Computed values

LDA gives the neutral V_Co defect in tetragonal CoIn₅Y (space group P4/mmm, no. 123) (28-atom host supercell) a density of states within about 0.4 eV of the Fermi level of 0.468 states/eV per atom. HSE06 gives tetragonal Ag₂Mg₃Rh (space group P4/mmm, no. 123) a density of states within about 0.4 eV of the Fermi level of 0.253 states/eV per atom.